compound	symmetry	system	theory	remark	result	observed
IrCS4	P21/c	(010) facet, 11.3 Å film	DFT-PBEsol	-	average DOS within approximately ±0.2 eV of the Fermi level 0.229 states/eV per atom	-
B4P3N	P-43m	-	DFT-PBEsol	doubtful: it includes the strain energy of another functional's geometry	ΔE_mix vs. F-43m BN and F-43m BP 341.6 meV/atom	-
A15 Nb3Pt	Pm-3n	titanium-for-niobium substitution, 1 in 24	DFT-PBEsol	-	lattice parameter a 5.122 Å; avg. dopant–NN distance (14 neighbors) 2.965 Å; change in cell volume per atom -0.315 %	-
Nowotny–Juza lithium zinc nitride	-	(110) facet, 10.4 Å film	HSE06@PBE	-	E_vac − E_VBM 4.66 eV	-
ThRu2Ge2	I4/mmm	neutral ruthenium vacancy, 25-atom cell, from the pure elements	PET-OMat-S (machine-learned potential)	-	formation energy 1.24 eV	-
TaW	Cmmm	(100) facet, 11.3 Å film	vdW-DF	doubtful: it includes the strain energy of another functional's geometry	surface formation energy 3.44 J m⁻²	-
NbMo	Cmmm	(010) facet, 4.6 Å film	DFT-PBE	-	theoretical energy band gap 0.00 eV	-
Sn4SiGe3O16	Pmm2	-	MACE-MPA-0+D3(BJ) (machine-learned potential)	-	ΔEf -1.97 eV atom⁻¹	-
indium sulfide	R-3c	(10-11) facet, 11.0 Å film	HSE06@PBE	-	theoretical minimum direct energy gap 1.718 eV	bulk In2S3 (β, I41/amd): smallest direct gap = 2.03 eV (300 K, optical)
CuPt-ordered In0.5Ga0.5Sb	R3m	-	DFT-r2SCAN	-	lattice parameter a 4.488 Å; c-axis length 22.05 Å; mass density 5.545 g/cc; mean nearest-neighbour distance 2.705 Å; shortest interatomic contact 2.656 Å	-
SrRuO3	Imma	F substituting for O (5-fold site), 1 in 18	WC	doubtful: it includes the strain energy of another functional's geometry	substitutional energy -0.64 eV	-
SnPtSe4	-	nanosheet	DFT-PBEsol	-	EA 4.66 eV	-
fluorite-type cobalt disilicide	-	neutral interstitial cobalt, 24-atom cell, Si-rich	WC	doubtful: it includes the strain energy of another functional's geometry	formation energy 1.17 eV	-
RuCu2Al3	Pmma	-	DFT-PBEsol	-	average DOS within approximately ±0.4 eV of the Fermi level 0.310 states/eV per atom	-
SiSSe	P1	phosphorus-for-selenium substitution (site 1 of 4), 12.5% P	DFT-PBE	-	theoretical maximum gap around the Fermi energy 1.750 eV; theoretical energy gap between occupied and unoccupied states 0.515 eV	-
Bi2InSbTe6	Pm	nanosheet, 2 layers	DFT-HSE06	-	theoretical minimum direct energy gap 0.838 eV	-